Calculated properties

Th2AgSi3 (P-6m2) by phonons alone in PBEsol, at 300 K -> mean free path of electrons at 300 K 12.2 nm
CaIrH$_3$ (calcium iridium hydride) (Pm$\bar{3}$m) by phonons alone in PBEsol, at 300 K -> mean free path of electrons at 300 K 48.9 nm
L12 ZrIr3 (Pm-3m) by phonons alone in PBEsol, at 300 K -> mean free path of electrons at 300 K 10.3 nm
NiCuAl$_2$Si$_2$ (nickel copper aluminum silicide) (P$\bar{4}$m2) by phonons alone in PBEsol, at 300 K -> mean free path of electrons at 300 K 27.7 nm
Li$_6$TlSb (lithium thallium antimonide) (R$\bar{3}$m) by phonons alone in PBEsol, at 300 K -> mean free path of electrons at 300 K 7.2 nm
CaIr$_2$Si$_2$ (calcium iridium silicide) (I4/mmm) by phonons alone in PBEsol, at 300 K -> mean free path of electrons at 300 K 15.0 nm
La3GaN (R-3c) by phonons alone in r2SCAN, at 300 K -> mean free path of electrons at 300 K 3.8 nm
MgPt2Zn (I4/mmm) by phonons alone in PBEsol, at 300 K -> mean free path of electrons at 300 K 34.2 nm